Formula & Symmetry & Functional & Softest optical mode frequency at q = 0 (negative if unstable) [1/cm] \\
\hline
In$_{3}$GaN$_{4}$ & P-4m2 & DFT (PBEsol) & 91.12 \\